With r2SCAN meta-GGA, we obtain for the (010) surface of Cd3HgZnTe5 (space group Cm) (9.1 Å film) an electron affinity of 3.7 eV.
With MACE-MPA-0 (machine-learned potential), we obtain for the (010) facet of Ta₂O₅ (tantalum oxide) (space group Cmmm) (13.1 Å thick) a surface energy of 0.7 J/m2.
Calculations on ReWMoO₉ (rhenium tungsten molybdenum oxide) (space group P3m1) with PET-MAD-S 1.6 (machine-learned potential) yield a bulk modulus of 222 GPa.
Calculations on the (11-20) surface of PtAu (space group R-3m) (7.0 Å film) with DFT (PBEsol) yield a work function of 5.1 eV.